{"formula": "isolated neutral Zn–W diatomic system", "case": "lowest electronic state found, positive if the W end is positive", "xc": "scalar-relativistic r2SCAN", "dipole at 1.4 Å internuclear separation [D]": 2.46, "dipole at 1.5 Å internuclear separation [D]": 2.20, "dipole at 1.6 Å internuclear separation [D]": 1.88, "dipole at 1.8 Å internuclear separation [D]": 0.72, "dipole at 2 Å internuclear separation [D]": 0.78, "dipole at 2.2 Å internuclear separation [D]": 0.72}
{"formula": "gaseous LaCl3(OMe2)", "case": "name: trichloro(dimethyl ether)lanthanum", "xc": "ωB97M-V without VV10//ωB97X-D3(BJ)", "permanent electric dipole moment [D]": 4.86}